Simulation summary

cubic V3Mo5 (Im-3m, #229) was studied in r2SCAN-L, where its density of states N(E) averaged over approximately EF ± 0.4 eV equals 0.682 states/eV per atom.
Within PBEsol, monoclinic Zr3TiN4 (C2/m, #12) is found to have a density of states N(E) averaged over approximately EF ± 0.4 eV of 0.372 states/eV per atom.